Calculated properties

Within TASK on r2SCAN+rVV10 geometries, the short-circuited Pt/KNbO3/Pt heterostructure (tetragonal P4mm film, all layers (001)-oriented) (17 cation planes thick, ending in NbO2, fcc Pt strained to fit the film, abrupt single-domain model) (remark: the same calculation in HSE06 missed its lab check; sensitive to the k-mesh; carriers spilled into the film in r2SCAN+rVV10, so barriers and fields reflect a pinned band edge, not the interface) is found to have an electron Schottky barrier height with polarization pointing away from the interface of 0.13 eV, an n-type SBH (polarization into the interface) of -0.48 eV, a Φp (P pointing away from the interface) of 2.31 eV and a p-type SBH (polarization into the interface) of 2.92 eV.

a shorted capacitor of wurtzite Al0.86Sc0.14N (0001) between Ru(0001) electrodes (8 cation planes thick, ordered alloy with zigzag chains of the rarer cation, hcp Ru strained to fit the film, abrupt single-domain model) was studied in HSE06 band edges on the r2SCAN+rVV10 line-up (remark: this method missed its lab check), where its electron Schottky barrier height with polarization pointing away from the interface equals 2.23 eV, its n-type SBH (polarization into the interface) equals 2.55 eV, its Φp (P pointing away from the interface) equals 2.60 eV and its p-type SBH (polarization into the interface) equals 2.28 eV.

Within PBEsol in Quantum ESPRESSO on r2SCAN+rVV10 geometries, a short-circuited Pt(111)/wurtzite ZnO(0001)/Pt(111) capacitor (8 cation planes thick, fcc Pt strained to fit the film, abrupt single-domain model) (remark: the same calculation in HSE06 missed its lab check; carriers spilled into the film in r2SCAN+rVV10, so barriers and fields reflect a pinned band edge, not the interface) is found to have an electron Schottky barrier height with polarization pointing away from the interface of -0.38 eV, an n-type SBH (polarization into the interface) of 0.21 eV, a Φp (P pointing away from the interface) of 1.15 eV and a p-type SBH (polarization into the interface) of 0.56 eV.

Within r2SCAN+rVV10, (0001)-oriented wurtzite-type GaN between Mo-terminated MoN(0001) electrodes at zero bias (8 cation planes thick, NiAs-type MoN strained to fit the film, single domain) (remark: the same calculation in HSE06 missed its lab check; an interface reacted; carriers spilled into the film in r2SCAN+rVV10, so barriers and fields reflect a pinned band edge, not the interface; in GaN, electron barriers came out too high and hole barriers too low) is found to have an electron Schottky barrier height with polarization pointing away from the interface of -0.17 eV, an n-type SBH (polarization into the interface) of 0.42 eV, a Φp (P pointing away from the interface) of 2.47 eV and a p-type SBH (polarization into the interface) of 1.87 eV.

Within LDA on r2SCAN+rVV10 geometries, a shorted capacitor of polar (Pca21) HfO2 (001) between Zr-ended ZrN(111) electrodes (8 cation planes thick, rock-salt ZrN strained to fit the film, abrupt single-domain model, polarization counted from cubic fluorite) (remark: the same calculation in HSE06 missed its lab check; the electrode is strained by up to 6.9%) is found to have an electron Schottky barrier height with polarization pointing away from the interface of 0.93 eV, an n-type SBH (polarization into the interface) of 0.55 eV, a Φp (P pointing away from the interface) of 3.33 eV and a p-type SBH (polarization into the interface) of 3.72 eV.

Within LDA on r2SCAN+rVV10 geometries, a shorted capacitor of tetragonal (P4mm) BaTiO3 (001) between SrO-ended SrRuO3(001) electrodes (17 cation planes thick, ending in TiO2, at -1% biaxial strain, cubic perovskite SrRuO3 strained to fit the film, abrupt single-domain model) (remark: the same calculation in HSE06 missed its lab check; sensitive to spin; a band edge is near the Fermi level in r2SCAN+rVV10, so carriers may spill into the film) is found to have an electron Schottky barrier height with polarization pointing away from the interface of 0.90 eV, an n-type SBH (polarization into the interface) of 0.01 eV, a Φp (P pointing away from the interface) of 0.88 eV and a p-type SBH (polarization into the interface) of 1.77 eV.

a shorted capacitor of tetragonal (P4mm) PbTiO3 (001) between Ir-ended IrAl(001) electrodes (17 cation planes thick, ending in TiO2, CsCl-type IrAl strained to fit the film, abrupt single-domain model) was studied in LDA on r2SCAN+rVV10 geometries (remark: the same calculation in HSE06 missed its lab check; the electrode is strained by up to 8.3%; carriers spilled into the film in r2SCAN+rVV10, so barriers and fields reflect a pinned band edge, not the interface), where its electron Schottky barrier height with polarization pointing away from the interface equals 0.49 eV, its n-type SBH (polarization into the interface) equals -0.25 eV, its Φp (P pointing away from the interface) equals 1.12 eV and its p-type SBH (polarization into the interface) equals 1.86 eV.

the short-circuited W(110)/Pca2_1-Hf0.5Zr0.5O2(001)/W(110) heterostructure (8 cation planes thick, ordered alloy, at -2% biaxial strain, bcc W strained to fit the film, abrupt single-domain model, polarization counted from cubic fluorite) was studied in PBEsol on r2SCAN+rVV10 geometries (remark: the same calculation in HSE06 missed its lab check), where its electron Schottky barrier height with polarization pointing away from the interface equals 1.41 eV, its n-type SBH (polarization into the interface) equals 1.62 eV, its Φp (P pointing away from the interface) equals 2.62 eV and its p-type SBH (polarization into the interface) equals 2.41 eV.

a hexagonal wurtzite Al0.67Sc0.33N(0001) slab between the Ti-terminated (111) surfaces of two TiN electrodes shorted together (6 cation planes thick, ordered alloy with zigzag chains of the rarer cation, rock-salt TiN strained to fit the film, abrupt single-domain model) was studied in LDA on r2SCAN+rVV10 geometries (remark: the same calculation in HSE06 missed its lab check; the electrode is strained by up to 5.6%; the film is so thin that its interfaces distort its middle; a band edge may be pinned at the Fermi level), where its electron Schottky barrier height with polarization pointing away from the interface equals 0.21 eV, its n-type SBH (polarization into the interface) equals 1.45 eV, its Φp (P pointing away from the interface) equals 2.51 eV and its p-type SBH (polarization into the interface) equals 1.27 eV.

Within LDA on r2SCAN+rVV10 geometries, a short-circuited Al(111)/wurtzite Al0.67Sc0.33N(0001)/Al(111) capacitor (8 cation planes thick, ordered alloy with zigzag chains of the rarer cation, fcc Al strained to fit the film, abrupt single-domain model, with 2/3 N added for each outermost cation at its top interface, polarized toward the top interface) (remark: the same calculation in HSE06 missed its lab check; an electrode reconstructed) is found to have an electron Schottky barrier height with polarization pointing away from the interface of 0.66 eV, an n-type SBH (polarization into the interface) of 0.66 eV, a Φp (P pointing away from the interface) of 2.16 eV and a p-type SBH (polarization into the interface) of 2.16 eV.

Within PBEsol with a finer k-mesh on r2SCAN+rVV10 geometries, a hexagonal wurtzite Al0.67Sc0.33N(0001) slab between the Al-terminated (001) surfaces of two RuAl electrodes shorted together (8 cation planes thick, ordered alloy with zigzag chains of the rarer cation, CsCl-type RuAl strained to fit the film, abrupt single-domain model) (remark: the same calculation in HSE06 missed its lab check; the electrode is strained by up to 5.5%) is found to have an electron Schottky barrier height with polarization pointing away from the interface of 0.55 eV, an n-type SBH (polarization into the interface) of 0.61 eV, a Φp (P pointing away from the interface) of 2.27 eV and a p-type SBH (polarization into the interface) of 2.20 eV.

a shorted capacitor of tetragonal (P4mm) PbTiO3 (001) between RuO2-ended SrRuO3(001) electrodes (25 cation planes thick, ending in PbO, cubic perovskite SrRuO3 strained to fit the film, abrupt single-domain model) was studied in LDA on r2SCAN+rVV10 geometries (remark: the same calculation in HSE06 missed its lab check; carriers spilled into the film in r2SCAN+rVV10, so barriers and fields reflect a pinned band edge, not the interface), where its electron Schottky barrier height with polarization pointing away from the interface equals 1.00 eV, its n-type SBH (polarization into the interface) equals -0.16 eV, its Φp (P pointing away from the interface) equals 0.60 eV and its p-type SBH (polarization into the interface) equals 1.76 eV.

Within PBEsol with a finer k-mesh on r2SCAN+rVV10 geometries, the short-circuited Mo(110)/Pca2_1-Hf0.5Zr0.5O2(001)/Mo(110) heterostructure (8 cation planes thick, ordered alloy, at -2% biaxial strain, bcc Mo strained to fit the film, abrupt single-domain model, polarization counted from cubic fluorite) (remark: the same calculation in HSE06 missed its lab check) is found to have an electron Schottky barrier height with polarization pointing away from the interface of 1.62 eV, an n-type SBH (polarization into the interface) of 1.67 eV, a Φp (P pointing away from the interface) of 2.42 eV and a p-type SBH (polarization into the interface) of 2.37 eV.

Within RPBE on r2SCAN+rVV10 geometries, a hexagonal wurtzite AlN(0001) slab between the O-terminated (100) surfaces of two RuO2 electrodes shorted together (8 cation planes thick, rutile RuO2 strained to fit the film, single domain) (remark: the same calculation in HSE06 missed its lab check; an electrode reconstructed; an interface reacted) is found to have an electron Schottky barrier height with polarization pointing away from the interface of 3.26 eV, an n-type SBH (polarization into the interface) of 1.88 eV, a Φp (P pointing away from the interface) of 1.04 eV and a p-type SBH (polarization into the interface) of 2.42 eV.

a shorted capacitor of wurtzite Al0.67Sc0.33N (0001) between V(001) electrodes (8 cation planes thick, ordered alloy with zigzag chains of the rarer cation, bcc V strained to fit the film, single domain) was studied in LDA on r2SCAN+rVV10 geometries (remark: the same calculation in HSE06 missed its lab check; the electrode is strained by up to 5.4%; an interface reacted; a band edge is near the Fermi level in r2SCAN+rVV10, so carriers may spill into the film), where its electron Schottky barrier height with polarization pointing away from the interface equals 0.79 eV, its n-type SBH (polarization into the interface) equals 0.06 eV, its Φp (P pointing away from the interface) equals 1.79 eV and its p-type SBH (polarization into the interface) equals 2.52 eV.

a Pca2_1 Hf0.5Zr0.5O2(111) ferroelectric capacitor with Pd(111) electrodes under short-circuit boundary conditions (6 cation planes thick, ordered alloy, fcc Pd strained to fit the film, abrupt single-domain model, polarization counted from cubic fluorite) was studied in RPBE on r2SCAN+rVV10 geometries (remark: the same calculation in HSE06 missed its lab check), where its electron Schottky barrier height with polarization pointing away from the interface equals 2.13 eV, its n-type SBH (polarization into the interface) equals 1.97 eV, its Φp (P pointing away from the interface) equals 2.00 eV and its p-type SBH (polarization into the interface) equals 2.16 eV.

Within PBEsol with a finer k-mesh on r2SCAN+rVV10 geometries, the TaN/o-HfO2/TaN stack in short circuit ((001)-oriented Pca2_1 film, N-terminated (111) electrodes) (8 cation planes thick, rock-salt TaN strained to fit the film, abrupt single-domain model, polarization counted from cubic fluorite) (remark: the same calculation in HSE06 missed its lab check; an electrode reconstructed) is found to have an electron Schottky barrier height with polarization pointing away from the interface of 1.48 eV, an n-type SBH (polarization into the interface) of 2.89 eV, a Φp (P pointing away from the interface) of 3.01 eV and a p-type SBH (polarization into the interface) of 1.60 eV.

Within PBEsol with a finer k-mesh on r2SCAN+rVV10 geometries, the short-circuited Mo(110)/Pca2_1-HfO2(001)/Mo(110) heterostructure (6 cation planes thick, bcc Mo strained to fit the film, abrupt single-domain model, polarization counted from cubic fluorite) (remark: the same calculation in HSE06 missed its lab check; the film is so thin that its interfaces distort its middle) is found to have an electron Schottky barrier height with polarization pointing away from the interface of 1.71 eV, an n-type SBH (polarization into the interface) of 1.92 eV, a Φp (P pointing away from the interface) of 2.72 eV and a p-type SBH (polarization into the interface) of 2.52 eV.

the TiN/o-Hf0.5Zr0.5O2/TiN stack in short circuit ((001)-oriented Pca2_1 film, Ti-terminated (111) electrodes) (8 cation planes thick, ordered alloy, rock-salt TiN strained to fit the film, abrupt single-domain model, polarization counted from cubic fluorite, with 1/2 O added for each outermost cation at its top interface, polarized toward the top interface) was studied in LDA on r2SCAN+rVV10 geometries (remark: the same calculation in HSE06 missed its lab check), where its electron Schottky barrier height with polarization pointing away from the interface equals 0.71 eV, its n-type SBH (polarization into the interface) equals 0.38 eV, its Φp (P pointing away from the interface) equals 3.28 eV and its p-type SBH (polarization into the interface) equals 3.62 eV.

Within HSE06 band edges on the r2SCAN+rVV10 line-up, a shorted capacitor of tetragonal (P4mm) PbTiO3 (001) between Pt(001) electrodes (17 cation planes thick, ending in PbO, fcc Pt strained to fit the film, abrupt single-domain model, with Sr in place of all the outermost cations at its top interface, polarized away from the top interface) (remark: this method missed its lab check) is found to have an electron Schottky barrier height with polarization pointing away from the interface of 2.11 eV, an n-type SBH (polarization into the interface) of 1.35 eV, a Φp (P pointing away from the interface) of 0.81 eV and a p-type SBH (polarization into the interface) of 1.57 eV.

Within RPBE on r2SCAN+rVV10 geometries, a shorted capacitor of tetragonal (P4mm) PbTiO3 (001) between SrO-ended SrNbO3(001) electrodes (17 cation planes thick, ending in TiO2, cubic perovskite SrNbO3 strained to fit the film, abrupt single-domain model) (remark: the same calculation in HSE06 missed its lab check; sensitive to the k-mesh; carriers spilled into the film in r2SCAN+rVV10, so barriers and fields reflect a pinned band edge, not the interface) is found to have an electron Schottky barrier height with polarization pointing away from the interface of -0.02 eV, an n-type SBH (polarization into the interface) of -0.55 eV, a Φp (P pointing away from the interface) of 1.67 eV and a p-type SBH (polarization into the interface) of 2.19 eV.

Within HSE06 band edges on the r2SCAN+rVV10 line-up, a (001)-oriented polar orthorhombic HfO2 film (space group Pca2_1) between two short-circuited RuAl(110) electrodes (8 cation planes thick, CsCl-type RuAl strained to fit the film, abrupt single-domain model, polarization counted from cubic fluorite) (remark: this method missed its lab check) is found to have an electron Schottky barrier height with polarization pointing away from the interface of 2.29 eV, an n-type SBH (polarization into the interface) of 2.74 eV, a Φp (P pointing away from the interface) of 3.88 eV and a p-type SBH (polarization into the interface) of 3.43 eV.

Within r2SCAN+rVV10, a shorted capacitor of tetragonal (P4mm) PbZr0.5Ti0.5O3 (001) between O-ended RuO2(101) electrodes (11 cation planes thick, ending in PbO, ordered alloy, rutile RuO2 strained to fit the film, single domain) (remark: the same calculation in HSE06 missed its lab check; the electrode is strained by up to 5.5%; an interface reacted) is found to have an electron Schottky barrier height with polarization pointing away from the interface of 1.91 eV, an n-type SBH (polarization into the interface) of 1.04 eV, a Φp (P pointing away from the interface) of 0.91 eV and a p-type SBH (polarization into the interface) of 1.77 eV.

Within LDA on r2SCAN+rVV10 geometries, the NbN/o-Hf0.5Zr0.5O2/NbN stack in short circuit ((001)-oriented Pca2_1 film, Nb-terminated (111) electrodes) (8 cation planes thick, ordered alloy, rock-salt NbN strained to fit the film, abrupt single-domain model, polarization counted from cubic fluorite) (remark: the same calculation in HSE06 missed its lab check; an electrode reconstructed; a band edge may be pinned at the Fermi level) is found to have an electron Schottky barrier height with polarization pointing away from the interface of 0.76 eV, an n-type SBH (polarization into the interface) of 0.29 eV, a Φp (P pointing away from the interface) of 3.21 eV and a p-type SBH (polarization into the interface) of 3.69 eV.

Within TASK on r2SCAN+rVV10 geometries, a short-circuited Mo(110)/wurtzite Al0.67Sc0.33N(0001)/Mo(110) capacitor (8 cation planes thick, ordered alloy with zigzag chains of the rarer cation, bcc Mo strained to fit the film, abrupt single-domain model) (remark: the same calculation in HSE06 missed its lab check) is found to have an electron Schottky barrier height with polarization pointing away from the interface of 1.39 eV, an n-type SBH (polarization into the interface) of 1.78 eV, a Φp (P pointing away from the interface) of 2.60 eV and a p-type SBH (polarization into the interface) of 2.20 eV.

tetragonal-phase (P4mm) BaTiO3(001) with SrO-terminated SrVO3(001) top and bottom contacts shorted together (17 cation planes thick, ending in TiO2, cubic perovskite SrVO3 strained to fit the film, abrupt single-domain model) was studied in r2SCAN+rVV10 (remark: the same calculation in HSE06 missed its lab check; sensitive to spin; carriers spilled into the film in r2SCAN+rVV10, so barriers and fields reflect a pinned band edge, not the interface), where its electron Schottky barrier height with polarization pointing away from the interface equals 0.35 eV, its n-type SBH (polarization into the interface) equals -0.25 eV, its Φp (P pointing away from the interface) equals 1.86 eV and its p-type SBH (polarization into the interface) equals 2.47 eV.

Within PBEsol with a finer k-mesh on r2SCAN+rVV10 geometries, tetragonal-phase (P4mm) PbTiO3(001) with SrO-terminated SrVO3(001) top and bottom contacts shorted together (17 cation planes thick, ending in TiO2, cubic perovskite SrVO3 strained to fit the film, abrupt single-domain model) (remark: the same calculation in HSE06 missed its lab check; sensitive to spin; carriers spilled into the film in r2SCAN+rVV10, so barriers and fields reflect a pinned band edge, not the interface) is found to have an electron Schottky barrier height with polarization pointing away from the interface of 0.72 eV, an n-type SBH (polarization into the interface) of -0.43 eV, a Φp (P pointing away from the interface) of 0.90 eV and a p-type SBH (polarization into the interface) of 2.05 eV.

a hexagonal wurtzite AlN(0001) slab between the C-terminated (111) surfaces of two TiC electrodes shorted together (8 cation planes thick, rock-salt TiC strained to fit the film, abrupt single-domain model) was studied in LDA on r2SCAN+rVV10 geometries (remark: the same calculation in HSE06 missed its lab check), where its electron Schottky barrier height with polarization pointing away from the interface equals 1.15 eV, its n-type SBH (polarization into the interface) equals 3.54 eV, its Φp (P pointing away from the interface) equals 3.24 eV and its p-type SBH (polarization into the interface) equals 0.85 eV.

Within TASK on r2SCAN+rVV10 geometries, a Pca2_1 Hf0.5Zr0.5O2(001) ferroelectric capacitor with Si-terminated CoSi2(001) electrodes under short-circuit boundary conditions (16 cation planes thick, ordered alloy, fluorite-type CoSi2 strained to fit the film, abrupt single-domain model, polarization counted from cubic fluorite) (remark: the same calculation in HSE06 missed its lab check; the electrode is strained by up to 5.1%) is found to have an electron Schottky barrier height with polarization pointing away from the interface of 1.88 eV, an n-type SBH (polarization into the interface) of 1.88 eV, a Φp (P pointing away from the interface) of 3.44 eV and a p-type SBH (polarization into the interface) of 3.43 eV.

a short-circuited IrAl/BaTiO3/IrAl (001) heterostructure with Ir-terminated IrAl and with BaTiO3 in the tetragonal P4mm phase (17 cation planes thick, ending in TiO2, CsCl-type IrAl strained to fit the film, abrupt single-domain model) was studied in TASK on r2SCAN+rVV10 geometries (remark: the same calculation in HSE06 missed its lab check; the electrode is strained by up to 6.2%; carriers spilled into the film in r2SCAN+rVV10, so barriers and fields reflect a pinned band edge, not the interface), where its electron Schottky barrier height with polarization pointing away from the interface equals 0.36 eV, its n-type SBH (polarization into the interface) equals -0.27 eV, its Φp (P pointing away from the interface) equals 2.26 eV and its p-type SBH (polarization into the interface) equals 2.88 eV.

Within LDA on r2SCAN+rVV10 geometries, a shorted capacitor of wurtzite AlN (0001) between B-ended ZrB2(0001) electrodes (8 cation planes thick, AlB2-type ZrB2 strained to fit the film, abrupt single-domain model) (remark: the same calculation in HSE06 missed its lab check) is found to have an electron Schottky barrier height with polarization pointing away from the interface of 1.79 eV, an n-type SBH (polarization into the interface) of 3.08 eV, a Φp (P pointing away from the interface) of 2.57 eV and a p-type SBH (polarization into the interface) of 1.28 eV.

Within r2SCAN+rVV10, a short-circuited Al(111)/wurtzite AlN(0001)/Al(111) capacitor (10 cation planes thick, fcc Al strained to fit the film, abrupt single-domain model) (remark: the same calculation in HSE06 missed its lab check; an electrode reconstructed) is found to have an electron Schottky barrier height with polarization pointing away from the interface of 2.25 eV, an n-type SBH (polarization into the interface) of 2.33 eV, a Φp (P pointing away from the interface) of 2.68 eV and a p-type SBH (polarization into the interface) of 2.59 eV.